Computed values

At the MACE-MPA-0 (machine-learned potential) level, the (11-20) surface of LaFe (R-3m) (7.9 Å film) shows a surface energy γ of 1.0 J m⁻². According to DFT-HSE06, MgZn2S2Te(100) surface (Imm2, no. 44) (d_slab = 4.0 Å) has a surface energy γ of 0.3 J m⁻².